With ωB97M-V/SMD//B3LYP-D4, we obtain for the second intermediate in the aqueous cleavage of the In-O bond of InCl2(H2O)-OIn(OH)2(H2O) (a cluster model of In2O3) by H2O2 (keeping its O-O bond) (3 further explicit waters, etchant at 1 mol/L, a path on which the metal first binds the new group; at this point: with the bond whole and a new group other than water on the metal) a In-O Wiberg bond order (bond to the leaving group) of 0.36, an intrinsic atomic orbital charge on the central In of 1.30 e and an intrinsic atomic orbital charge on the leaving O of -0.91 e.

With HSE06-D3(BJ)//r²SCAN+rVV10, we obtain for the ligand transfer F* + SiCl3(CH3) → Cl* + SiFCl2(CH3), which hands Cl to a top Al atom (originally bonded to 2 O and 2 F) on amorphous Al2O3 with 7.2 F per nm² (1.11 nm² cell) (remark: not checked against measurements; one patch of a glass that a learned potential made; the surface is metastable, as it has a lower form) an energy of the most strongly bound state found (relative to the separated reactants) of -1.21 eV and a reaction energy (from the most strongly bound state found to the separated products) of 0.92 eV.

With r2SCAN meta-GGA, we obtain for a Zn atom (bonded to 4 O; 3.03 Å from the defect) at an O vacancy (charge +2; the missing O was bonded to 4 Zn; nearest metals Zn at 1.5 Å, Zn at 1.9 Å, Zn at 2.8 Å, Zn at 2.9 Å and Zn at 3.0 Å) in amorphous In-Zn-O with In:Zn = 1:3 (remark: not checked against measurements; a learned potential made the glass; includes a lasting rearrangement of the glass; without the cell's charged background, about 0.2 eV higher per unit of positive charge; with the core hole its sign may differ) an initial-state Zn 1s binding-energy shift (relative to its element's mean in the defect-free film) of 0.10 eV and an initial-state Zn 1s binding-energy shift (relative to the same atom without the defect) of 0.44 eV.

Calculations on a Zn atom (bonded to 3 O; to 4 O without the defect; 3.49 Å from the defect) at interstitial H (charge -1; as a hydroxyl; nearest metals Zn at 2.4 Å, Zn at 2.5 Å, Zn at 2.5 Å, Zn at 2.5 Å and In at 3.1 Å) in amorphous In-Zn-O with In:Zn = 1:2 with r2SCAN meta-GGA (remark: not checked against measurements; a learned potential made the glass; it may ionize in a larger cell; metals trap two of the electrons, and in HSE06 such forms are almost never as stable as charge +1; includes a lasting rearrangement of the glass; without the cell's charged background, about 0.2 eV higher per unit of positive charge; with the core hole its sign may differ) yield an initial-state Zn 1s binding-energy shift (relative to its element's mean in the defect-free film) of 0.54 eV and an initial-state Zn 1s binding-energy shift (relative to the same atom without the defect) of 0.24 eV.

With ωB97M-V/SMD//B3LYP-D4, we obtain for aqueous Ge–Ge bond scission in the Ge model cluster GeH2(GeH3)–GeH3 by HF (2 extra explicit H2O, [etchant] = 1 M, direct route, no adduct) (remark: this method missed its lab check; the change with temperature is unreliable; ωB97M-V's barriers for Ge and SiGe are far above those from measured etch rates) a Gibbs energy barrier at 80 °C (largest rise from the reactants or any minimum reached first) of 182.1 kJ/mol and a log10 of the Eyring rate per bond in s⁻¹ (80 °C, 1 mol/L of etchant) of -14.1.

Calculations on aqueous Si–O scission in a Si(OSiH3)3-OH cluster used to model SiO2 (H2O as the attacking species, F⁻ as the assisting anion) (3 extra explicit H2O, [etchant] = 1 M, associative pathway) with ωB97M-V/SMD//B3LYP-D4 (remark: this method missed its lab check) yield an electronic energy of the reactant complex relative to the separated reactants of -54.2 kJ/mol, an electronic energy of the first transition state relative to the separated reactants (Si-O forms and 2 H transfers) of -3.5 kJ/mol, an electronic energy of the first intermediate relative to the separated reactants (adduct) of -18.5 kJ/mol, an electronic energy of the second transition state relative to the separated reactants (2 H transfers) of -2.4 kJ/mol, an electronic energy of the second intermediate relative to the separated reactants (adduct) of -29.5 kJ/mol and an electronic energy of the third transition state relative to the separated reactants (Si-O breaks) of -25.0 kJ/mol.

Calculations on a struck B lattice atom in BN (boron nitride) (#216) (51.4 eV PKA bonded to 4 N, 184-atom supercell, 0 K, recoil along [1 1 0.17], 28° from the direction to a bonded neighbor, impact parameter 0.3 Å relative to the B atom 2.5 Å ahead, single trajectory) with r2SCAN meta-GGA (remark: not checked against measurements) yield a potential energy over the perfect crystal's (at the trajectory's highest frame) of 40.40 eV.

With r²SCAN with HSE06 band edges + a polaron self-interaction correction, we obtain for Cd on Hf's site in HfZrO4 (Cmmm) (remark: the host's gap may be too narrow) a transition level above valence band (-1/-2) of 0.85 eV and a transition level below conduction band (-1/-2) of 4.44 eV.

With r²SCAN+rVV10, we obtain for the band of the O-H stretch of OH bonded to Ga and In (one mode per cell) at the reacting site before the step O-H* + ZnEt2 → O-ZnEt* + C2H6 on a-InGaZnO4 (6.9 OH/nm²) (cell area 1.2 nm²) (remark: such values missed their lab check in r2SCAN+rVV10; one small patch, and a learned potential made the glass) a harmonic wavenumber of 3804 cm-1, an anharmonic wavenumber (Morse estimate) of 3618 cm-1 and a harmonic wavenumber with D in place of H of 2770 cm-1.

Calculations on an O atom (bonded to 2 Ga and 1 Zn; 3.71 Å from the defect) at an O vacancy (charge +2; the missing O was bonded to 3 Ga and 1 Zn; nearest metals Ga at 2.1 Å, Ga at 2.3 Å, Ga at 2.3 Å, Zn at 2.4 Å and Ga at 3.0 Å) in amorphous oxide with a metal composition of In:Ga:Zn = 1:3:2 with HSE06 on r²SCAN geometries (remark: such values missed their lab check; a learned potential made the glass) yield a quadrupole coupling C_Q of ¹⁷O of 5.92 MHz.

With DD-r²SCAN, we obtain for Ir on Si's site in zinc-blende SiGe (F-43m) (an ordered alloy, net spin 0 μB at charge +1 and 1 μB at charge 0) (remark: such values missed their lab check) a relaxation energy (charge +1, from the geometry of charge 0) of 0.11 eV, a Huang Rhys factor (charge +1, from the geometry of charge 0) of 8.5, an effective phonon energy (charge +1, along the +1/0 configuration coordinate) of 13 meV, a relaxation energy (charge 0, from the geometry of charge +1) of 0.11 eV, a Huang Rhys factor (charge 0, from the geometry of charge +1) of 8.3 and an effective phonon energy (charge 0, along the +1/0 configuration coordinate) of 13 meV.

Calculations on the ligand swap between SiH2Cl2 and Si(CH3)3(N(CH3)2) in the gas phase, forming SiHCl2N(CH3)2 + SiH(CH3)3 with ωB97X-D3(BJ) yield a Si-N distance (new bond in the first product) of 1.69 Å, a Si-N Mayer bond order (new bond in the first product) of 1.24, a Hirshfeld charge on the Si in the first product of 0.37 e, a Si-H distance (new bond in the second product) of 1.49 Å, a Si-H Mayer bond order (new bond in the second product) of 0.94 and a Hirshfeld charge on the Si in the second product of 0.36 e.

Calculations on the surface reaction CH2CHCHCH2(ads) + O(ads) → CH2CHCHCH(ads) + OH(ads) on Ir(100) with harmonic transition-state theory on RPBE//rev-vdW-DF2 yield a log10 of the forward rate constant in s⁻¹ (200 °C, per site at unit coverages) of 2.5, a log10 of the forward rate constant in s⁻¹ (300 °C, per site at unit coverages) of 4.2, a log10 of the forward rate constant in s⁻¹ (400 °C, per site at unit coverages) of 5.4 and a log10 of the backward rate constant in s⁻¹ (300 °C, per site at unit coverages) of 2.4.

With HISS, we obtain for an interstitial N2 molecule in amorphous In-Ga-Zn oxide (In:Ga:Zn = 5:1:6) (remark: a learned potential made the glass; not checked against measurements; a lower hop is often missed; one hop doesn't show how mobile it is) a standard deviation over sites beside voids of the lowest single-hop barrier (charge 0, N2 moves to another place) of 0.38 eV.

Calculations on P on Ge's site next to P on Ge's site in diamond-cubic Ge (Fd-3m) (net spin 1 μB at charge +1 and 0 μB at charge 0) with HSE06 hybrid DFT (remark: the pair isn't bound at some charges) yield a mass-weighted displacement ΔQ between the charge states (+1/0) of 2.67 amu^½ Å and a largest displacement of an atom between the charge states (+1/0) of 0.13 Å.

With r2SCAN meta-GGA, we obtain for Fe migration by the interstitial mechanism in wurtzite GaN (P63mc) (path: the lowest for long-range travel within one plane, charge +1) (remark: a rival form or path lies close; not checked against measurements) a migration volume (positive if pressure raises the barrier) of 2.0 Å³.

With TASK on r²SCAN+rVV10 geometries, we obtain for sulfur-doped 2H-MoSe2 (P63/mmc) at a doping concentration of 2.0×10²¹ cm⁻³ (6.25% of Se sites) (bulk layered material, ordered neutral dopants, lattice constants fixed at pristine r2SCAN+rVV10 values, SOC neglected) (remark: not checked against measurements) a number of free carriers per dopant in the host's bands of 0.00.

With optB88-vdW//rev-vdW-DF2, we obtain for the H2* + F* → HF* + H* step on the Hf/N-terminated (100) facet of HfN (remark: the same calculation in rev-vdW-DF2 missed its lab check; freeing the products takes more than this barrier; only an estimate, as no saddle converged; a reactant or product has no intact minimum) an activation barrier from the separately adsorbed reactants of 1.61 eV.

With PBE0-D3(BJ)//ωB97X-D3(BJ), we obtain for the gas-phase ligand exchange MoO2(acac)2 + SiH2I2 → MoO2(acac)I + SiH2IOC(CH3)(CHC(CH3)(O)) (acac: acetylacetonate) (remark: not checked against measurements; a far lower saddle may exist) an activation enthalpy at 298 K (from separated reactants, singlet path) of 22.0 kJ/mol.

With DD-PBE0 on HSE06 geometries, we obtain for the S_O-Li_Ga complex in monoclinic gallia (charge +1, spin 1/2, on the Ga site with 4 O at a mean 1.84 Å and the O site with 3 Ga at a mean 1.91 Å, about C1 symmetry, nucleus: Ga with 4 O at 1.81 to 1.94 Å, 2.94 Å from the atom with the most spin) (remark: this charge is never the stable one) a quadrupole coupling eQVzz/h of ⁶⁹Ga of 47.1 MHz and a net spin on the atom (in its Voronoi cell) of 0.003 electrons.

Calculations on an O atom (bonded to Ru) of intact adsorbed RuO4 on bare (111)-oriented palladium surface (adsorbate coverage of 0.95 per nm²) with r²SCAN ΔSCF on r²SCAN+rVV10 geometries (remark: its lab check passed, but had no case like this; a charge-transfer final state, so the main line may lie higher) yield a core-level O 1s binding energy (from the Fermi level, calibrated to one measured line) of 528.92 eV.

With r²SCAN+rVV10, we obtain for the non-polar Pbcn phase of HfO2 with 6.25% of the cations replaced by Ba and 6.25% by W (unstressed, disorder represented by a single Hf28Ba2W2O64 quasirandom cell) a mean Bader charge of Ba of 1.56 e, a mean Bader charge of Hf of 2.73 e, a mean Bader charge of W of 3.15 e and a mean Bader charge of O of -1.34 e.

Calculations on the band of the symmetric Ru-O stretch of O bonded to three Ru (4 modes per cell) on Ru(0001), with a quarter layer of O in hcp hollows (2×2) (1.0 nm² cell) with DFT (PBEsol) (remark: such values missed their lab check in r2SCAN+rVV10) yield a harmonic wavenumber (intensity-weighted mean) of 529 cm-1.

With r²SCAN+rVV10, we obtain for one H2 molecule in amorphous phase of La2Si2O7 (at one cell's bottleneck, in a ring of 3 La, 2 Si and 5 O atoms, centred 1.97 Å from the nearest atom of the undisturbed glass, closest contact H to O 1.99 Å) (remark: not checked against measurements; a learned potential made the glass; bonds of the glass change; the barrier is only a lower bound for its path; a lower path may be missing) a barrier to permeation (highest point of the easiest path through the glass, relative to the free gas) of 0.84 eV, a barrier to diffusion (highest point of the easiest path through the glass, relative to the lowest site) of 1.09 eV and a zero-point correction to the barrier to permeation of 0.13 eV.

Calculations on a Ga atom (neighbours O at 1.90, 1.93, 1.94 and 1.99 Å; H at 1.67 Å; nearest metal Ga at 2.94 Å; 1.67 Å from the defect) at an O vacancy holding two H (charge 0; as two H on metals; the missing O was bonded to 3 Ga; nearest metals Ga at 2.0 Å, Ga at 2.1 Å, Ga at 2.5 Å, Ga at 3.4 Å and In at 3.5 Å) in amorphous In-Ga oxide (In:Ga = 1:5) with r2SCAN meta-GGA (remark: such values missed their lab check; a learned potential made the glass) yield a quadrupole coupling C_Q of ⁷¹Ga of 15.2 MHz and a field-gradient asymmetry η of 0.29.

Calculations on one rhenium atom on an unsupported 1T-phase ZrS2 monolayer with one sulfur vacancy on the upper side (adsorbed state reached from the upper face, periodic substrate layer of 47 atoms) with HSE06+rVV10 on r²SCAN+rVV10 geometries yield a highest filled level relative to the vacuum (on the atom's side) of -6.02 eV and a lowest empty level relative to the vacuum (on the atom's side) of -4.89 eV.

With HSE06 hybrid DFT, we obtain for O_i point defect near the interface of a-Al2O3 on a-InGaZnO4 (1.5 Å into the amorphous InGaZnO4 from interface 2, bonded to 1 In + 2 O at charge +2, bonded to 1 Al + 1 Ga + 1 In + 1 Zn at charge -2) (remark: one site in one model; its depth differs with its charge) a net spin moment (charge state -2) of 0.00 μB, a length of the O atom's shortest bond, to Al (charge state -2) of 1.848 Å and an intrinsic atomic orbital (IAO) charge of the O atom (charge state -2) of -0.88 e.

With PBEsol ΔSCF on r²SCAN geometries, we obtain for the H_i-H_i complex in A-type lanthanum(III) oxide (charge 0, atom: O with 4 La at 2.33 to 2.46 Å, 2.4 Å from the defect) (remark: such values missed their lab check) a core-level O 1s binding-energy shift (relative to the same site in the perfect crystal) of -0.05 eV and a core-level O 1s binding-energy shift (relative to the mean over O's sites in the perfect crystal) of 0.08 eV.

With DFT (PBEsol), we obtain for the band of the O-H stretch of weakly hydrogen-bonded OH bonded to Si (one mode per cell) at the reacting site after the step Hf-O-H* + SiMe3(NMe2) → Hf-O-SiMe3* + HNMe2 (earlier: HfCl4 binds at O-H and loses Cl as HCl, then H2O replaces the grafted group's Cl with OH, releasing HCl (three times)) on α-cristobalite SiO2(101) slab bearing 4.9 single silanols (≡Si-OH) per square nanometer of surface (cell area 1.6 nm²) (remark: such values missed their lab check in r2SCAN+rVV10; another conformer than in r2SCAN+rVV10; the product may have lower forms) a harmonic wavenumber of 3475 cm-1.

Calculations on *CH2OH → *CH2 + *OH on the Al-terminated (10-11) facet of Ni2Al3 with harmonic transition-state theory on optB88-vdW//rev-vdW-DF2 (remark: the same calculation in rev-vdW-DF2 missed its lab check on barriers) yield a log10 of the forward rate constant in s⁻¹ (200 °C) of 9.1, a log10 of the forward rate constant in s⁻¹ (300 °C) of 9.9, a log10 of the forward rate constant in s⁻¹ (400 °C) of 10.5 and a log10 of the backward rate constant in s⁻¹ (300 °C, per site at unit coverages) of -6.9.

Calculations on V/N co-substituted tetragonal ZrO2 of space group P42/nmc, with V on 6.25% of cation sites and N on 3.12% of anion sites (unstressed, disorder represented by a single Zr30V2O62N2 quasirandom cell) with r²SCAN+rVV10 yield a volume per cation site of 33.59 Å³.

Calculations on a Hf atom (in C12H27HfO3; bonded to 3 O, and to 2 O of the surface) of reacted Hf(OtBu)4 (split into C12H27HfO3 (on O) and C4H9O (on Mo)) on Mo(110)-(2×1) with 0.5 ML of O in threefold hollow sites (adsorbate coverage of 0.55 per nm²) with r²SCAN ΔSCF on r²SCAN+rVV10 geometries (remark: not checked against measurements; other products may be lower; less sure for a transition metal in a compound) yield a core-level Hf 4f7/2 binding-energy shift (relative to Hf bonded to 4 O in gaseous Hf(OtBu)4, after adding the adsorbate-free surface's work function) of -0.03 eV, an initial-state part of the Hf 4f7/2 shift (relative to Hf bonded to 4 O in gaseous Hf(OtBu)4, after adding the adsorbate-free surface's work function) of 1.77 eV and a final-state (screening) part of the Hf 4f7/2 shift (relative to Hf bonded to 4 O in gaseous Hf(OtBu)4, after adding the adsorbate-free surface's work function) of -1.80 eV.